[r2SCAN+D3(BJ)] NbWS4 (P1, triclinic), neutral missing tungsten atom, 36-atom supercell: N(E) within ~0.4 eV of EF = 0.500 states/eV per atom
[DFT-HSE06] Mg5Zn (Pmmm, orthorhombic), aluminum dopant on a zinc site, substituted fraction x = 1/12: N(E) within ~0.4 eV of EF = 0.336 states/eV per atom
[DFT-r2SCAN] A15 triniobium aluminide (Pm-3n, cubic): N(E) within ~0.4 eV of EF = 1.190 states/eV per atom
[DFT-PBEsol] silver(II) sulfate (AgSO4) (P-1, triclinic), neutral interstitial oxygen, 36-atom supercell: N(E) within ~0.4 eV of EF = 0.302 states/eV per atom
[DFT-r2SCAN] VPd4Ni3Ge4 (P-4m2, tetragonal), aluminum dopant on a nickel site (site 3 of 3), substituted fraction x = 1/12: N(E) within ~0.4 eV of EF = 0.477 states/eV per atom, spin polarization near the Fermi level = -10.40 %, maximum spin magnetic moment on a single atom = 1.925 Bohr magnetons
[HSE03] Rh2PtAl (I-4m2), In substituting for Al, 1 in 8: N(E) within ~0.4 eV of EF = 0.808 states/eV per atom
[r2SCAN+rVV10] CaHf4S8 (R-3m, rhombohedral), chromium dopant on a hafnium site (site 1 of 2), substituted fraction x = 1/8: N(E) within ~0.4 eV of EF = 0.321 states/eV per atom, spin polarization near the Fermi level = 21.43 %, net spin magnetisation per cell = 3.541 Bohr magnetons, maximum spin magnetic moment on a single atom = 3.336 Bohr magnetons
[optB88-vdW] Pd5Sn (C2/m), Pt substituting for Pd (site 3 of 3), 1 in 30: N(E) within ~0.4 eV of EF = 0.791 states/eV per atom
[HSE12s] TiNi2Ga (P4/mmm, tetragonal), neutral missing titanium atom, 32-atom supercell: N(E) within ~0.4 eV of EF = 0.491 states/eV per atom
[LAK] cubic perovskite BaNbO3 (Pm-3m, cubic): N(E) within ~0.4 eV of EF = 0.260 states/eV per atom
[MS-PBEl] MnFe2Co4Pd2 (P3m1, trigonal): N(E) within ~0.4 eV of EF = 0.770 states/eV per atom, spin polarization near the Fermi level = -53.27 %, maximum spin magnetic moment on a single atom = 3.447 Bohr magnetons
[DFT-PBEsol] Hf5ZrC3N3 (Amm2, orthorhombic), neutral zirconium-on-hafnium antisite defect (next to 4 C and 2 N), 24-atom supercell: N(E) within ~0.4 eV of EF = 0.228 states/eV per atom
[r2SCAN+rVV10] MgSc4C2S (P-6m2, hexagonal), neutral missing scandium atom (6-fold site), 32-atom supercell: N(E) within ~0.4 eV of EF = 0.335 states/eV per atom
[rev-vdW-DF2] WSn3S4Se4 (R3m, rhombohedral), chlorine dopant on a sulfur site (next to 3 Sn), substituted fraction x = 1/8 (remark: doubtful: the average over energy may be far from the value at the Fermi level itself, and can even change the other way): N(E) within ~0.4 eV of EF = 0.430 states/eV per atom
[DFT-HSE06] ordered RuGe0.125Si0.875 (P4/mmm, tetragonal): N(E) within ~0.4 eV of EF = 0.111 states/eV per atom, G_VRH = 109.1 GPa, polycrystalline Young's modulus (Hill) = 290.7 GPa, elastic stiffness c11 = 424.2 GPa, elastic stiffness c12 = 293.0 GPa, elastic stiffness c13 = 152.0 GPa
[HSE06+D3(BJ)] Ti2Pd3Te8Se2 (P3m1, trigonal), niobium dopant on a titanium site (next to 3 Se and 3 Te), substituted fraction x = 1/6: N(E) within ~0.4 eV of EF = 0.432 states/eV per atom